When Rb2LiTiCl6 (space group C2/m) is calculated with r²SCAN+U+rVV10, the nearest neighbours (Ti–Cl) is 2.42 Å, the nearest neighbours (Li–Cl) is 2.49 Å and the nearest neighbours (Rb–Cl) is 3.48 Å.
When AgS2O6F2 (space group P-1) is calculated with r²SCAN+rVV10, the nearest neighbours (S–O) is 1.43 Å, the nearest neighbours (S–F) is 1.56 Å and the nearest neighbours (Ag–O) is 2.16 Å.
When RuCo6Cr5 (space group Cmmm) is calculated with r²SCAN, the nearest neighbours (Cr–Co) is 2.46 Å and the nearest neighbours (Co–Ru) is 2.48 Å.
We ran r²SCAN on Rh2MgTe (space group P4/mmm) and found that its nearest neighbours (Mg–Rh) is 2.78 Å and its nearest neighbours (Rh–Te) is 2.78 Å.
We ran r²SCAN on Cu2BaLi2P2 (space group R-3m) and found that its nearest neighbours (Cu–P) is 2.37 Å, its nearest neighbours (Li–P) is 2.57 Å and its nearest neighbours (Ba–P) is 3.31 Å.
When Hf2Rh3 (space group C2/m) is calculated with r²SCAN, the nearest neighbours (Hf–Rh) is 2.65 Å.
We ran r²SCAN on La3Pd4Si4 (space group Immm) and found that its nearest neighbours (Si–Si) is 2.41 Å, its nearest neighbours (Pd–Si) is 2.46 Å, its nearest neighbours (La–Pd) is 3.23 Å and its nearest neighbours (La–Si) is 3.23 Å.
When Zn9Ir4Zr11 (space group Cmmm) is calculated with r²SCAN, the nearest neighbours (Zr–Ir) is 2.63 Å, the nearest neighbours (Zn–Zn) is 2.77 Å, the nearest neighbours (Ir–Zn) is 2.79 Å and the nearest neighbours (Zr–Zn) is 2.86 Å.
When Pt5Pd2La2Sb (space group P4/mbm) is calculated with r²SCAN, the nearest neighbours (Pd–Pt) is 2.69 Å, the nearest neighbours (La–Pd) is 2.74 Å and the nearest neighbours (Pt–Sb) is 2.91 Å.
We ran r²SCAN+rVV10 on ZrAc3K3S8 (space group R-3m) and found that its nearest neighbours (Zr–S) is 2.62 Å, its nearest neighbours (Ac–S) is 2.95 Å and its nearest neighbours (K–S) is 3.20 Å.
When RhCa2SrO6 (space group P2_1/c) is calculated with r²SCAN, the nearest neighbours (Rh–O) is 1.90 Å, the nearest neighbours (Ca–O) is 2.31 Å and the nearest neighbours (Sr–O) is 2.36 Å.
We ran r²SCAN+rVV10 on W4VSe10 (space group R3m) and found that its nearest neighbours (V–Se) is 2.48 Å and its nearest neighbours (W–Se) is 2.53 Å.